formula, space group, system, theory, remark, result
Mg3CdTe4, P-43m, "W on Cd's site, an ordered alloy, with the pure elements as reservoirs", HSE06, a hybrid suits this metal reservoir poorly; not checked against measurements, defect formation energy E^f for a mid-gap Fermi level 4.52 eV; lowest-formation-energy charge state at midgap 1 e; formation energy at the VBM for charge state +2 2.31 eV; formation energy at the VBM for charge state +1 3.14 eV; formation energy at the VBM for charge state 0 4.54 eV; formation energy at the VBM for charge state -1 7.09 eV
alpha-Bi2Se3, -, "vanadium atom occupying a Bi lattice site, Δμ_i = 0 for all elements, relative to the elemental phases", rev-vdW-DF2 with HSE06 band edges, not checked against measurements, defect formation energy E^f for a mid-gap Fermi level -0.11 eV; lowest-formation-energy charge state at midgap 1 e
orthorhombic Sb2Se3, -, "Ti interstitial defect (Ti_i), Δμ_i = 0 for all elements, relative to the elemental phases", r2SCAN+rVV10 with HSE06 band edges, a lower state may be missing; not checked against measurements, defect formation energy E^f for a mid-gap Fermi level -1.54 eV; lowest-formation-energy charge state at midgap 4 e
rutile GeO2, "P42/mnm, no. 136", "Sr atom occupying a Ge lattice site (Sr_Ge), Δμ_i = 0 for all elements, relative to the elemental phases", rev-vdW-DF2 with HSE06 band edges, not converged with the cell's size; not checked against measurements, defect formation energy E^f for a mid-gap Fermi level 4.49 eV; lowest-formation-energy charge state at midgap -2 e
Al7BN8, Cm, "Ca on B's site, an ordered alloy, with the pure elements as reservoirs", r2SCAN with HSE06 band edges, not converged with the cell's size; not checked against measurements, defect formation energy E^f for a mid-gap Fermi level -0.82 eV; lowest-formation-energy charge state at midgap -1 e
Al4Sb3As, "P-43m, no. 215", "Li atom occupying an Al lattice site (Li_Al), chemically ordered alloy, elemental reservoirs (Δμ_i = 0 for all species)", HSE06, not checked against measurements, defect formation energy E^f for a mid-gap Fermi level 0.93 eV; lowest-formation-energy charge state at midgap -2 e; formation energy at the VBM for charge state -1 1.87 eV; formation energy at the VBM for charge state -2 2.36 eV
2H-MoTe2, -, "K interstitial defect (K_i), Δμ_i = 0 for all elements, relative to the elemental phases", r2SCAN+rVV10 with HSE06 band edges, a lower state may be missing; not converged with the cell's size; not checked against measurements, defect formation energy E^f for a mid-gap Fermi level 0.84 eV; lowest-formation-energy charge state at midgap 1 e
stibnite Sb2S3, "Pnma, no. 62", "Al atom occupying a Sb lattice site (Al_Sb), Wyckoff 4c, CN = 5 (S), d_avg = 2.70 Å, μ_i = μ_i(elemental phase)", rev-vdW-DF2 with HSE06 band edges, a lower state may be missing; not checked against measurements, defect formation energy E^f for a mid-gap Fermi level -1.53 eV; lowest-formation-energy charge state at midgap 0.00 e
CdI2-type HfS2, -, "Er atom occupying a Hf lattice site (Er_Hf), Δμ_i = 0 for all elements, relative to the elemental phases", rev-vdW-DF2 with HSE06 band edges, the guest's 4f shell is frozen; not checked against measurements, defect formation energy E^f for a mid-gap Fermi level -0.07 eV; lowest-formation-energy charge state at midgap -1 e
AlGaSb2, "P-4m2, no. 115", "Sc atom occupying a Ga lattice site (Sc_Ga), chemically ordered alloy, elemental reservoirs (Δμ_i = 0 for all species)", r2SCAN+rVV10 with HSE06 band edges, not checked against measurements, defect formation energy E^f for a mid-gap Fermi level -0.32 eV; lowest-formation-energy charge state at midgap 0.00 e
galena (PbS), Fm-3m, "La on Pb's site, with the pure elements as reservoirs", rev-vdW-DF2 with HSE06 band edges, not checked against measurements, defect formation energy E^f for a mid-gap Fermi level -4.00 eV; lowest-formation-energy charge state at midgap 1 e
AlGa7As8, "F-43m, no. 216", "Pb atom occupying a Ga lattice site (Pb_Ga), ordered alloy, Wyckoff position 4a, coordinated by 4 As at an average distance of 2.46 Å, chemical potentials referenced to the elemental phases", r2SCAN with HSE06 band edges, not checked against measurements, defect formation energy E^f for a mid-gap Fermi level 1.66 eV; lowest-formation-energy charge state at midgap 1 e
Al2SbAs, "P-4m2, no. 115", "Nb atom occupying an Al lattice site (Nb_Al), chemically ordered alloy, elemental reservoirs (Δμ_i = 0 for all species)", HSE06, a hybrid suits this metal reservoir poorly; not checked against measurements, defect formation energy E^f for a mid-gap Fermi level 2.03 eV; lowest-formation-energy charge state at midgap 0.00 e; formation energy at the VBM for charge state +1 1.73 eV; formation energy at the VBM for charge state 0 2.03 eV
Al8SbAs7, "F-43m, no. 216", "Mn atom occupying an Al lattice site (Mn_Al), ordered alloy, 16e site, 3As+1Sb neighbours, mean bond 2.49 Å, μ_i set to the pure elemental phases", rev-vdW-DF2 with HSE06 band edges, not checked against measurements, defect formation energy E^f for a mid-gap Fermi level 1.52 eV; lowest-formation-energy charge state at midgap 0.00 e
zincblende ZnS, "F-43m, no. 216", "F atom occupying a S lattice site (F_S), Δμ_i = 0 for all elements, relative to the elemental phases", rev-vdW-DF2 with HSE06 band edges, not checked against measurements, defect formation energy E^f for a mid-gap Fermi level -0.86 eV; lowest-formation-energy charge state at midgap 1 e
cristobalite-like GeSe2, "I-42d, no. 122", "Pd atom occupying a Ge lattice site (Pd_Ge), Δμ_i = 0 for all elements, relative to the elemental phases", HSE06, a hybrid suits this metal reservoir poorly; not checked against measurements, defect formation energy E^f for a mid-gap Fermi level 1.61 eV; lowest-formation-energy charge state at midgap -1 e; formation energy at the VBM for charge state +2 1.46 eV; formation energy at the VBM for charge state 0 2.02 eV; formation energy at the VBM for charge state -1 2.83 eV; formation energy at the VBM for charge state -2 4.41 eV